Simulation summary

Compound; System; Theory; Remark; Change in the electrostatic potential step (vacuum above minus below) [V]
single-layer WS2 stacked on polar single-layer CuBiP2S6; (2×2)/(1×1) heterostructure, polar layer lattice-matched by strain, upon switching its polarization from away from to toward WS2; HSE06-D3(BJ) on r2SCAN+rVV10 geometries; not checked against measurements; 0.565